DFT results

ScSe2 (P-1, triclinic), 2D sheet, 2L
functional: rVV10
cleaving energy: 0.44 J/m^2